SnAgF$_{6}$ (No. 2) by MACE-MPA-0 (machine-learned potential) → min. optical phonon freq. at Γ (imag. as negative) 72.09 cm⁻¹
AgAu$_{3}$ (No. 25) by DFT (r2SCAN) → volume 18 A^3/atom